DFT results

vdW-DF2 predicts that Ir-site Pt in AsIrOY in P4/nmm, #129 (substituted fraction x = 1/8) has an electronic DOS in a window of about ±0.4 eV centered on the Fermi energy of 0.437 states/eV per atom. r2SCAN+D3(BJ) gives the (010) surface of InGaAs2 in Pmc21 (21.6 Å film) a surface energy of 0.7 J m⁻².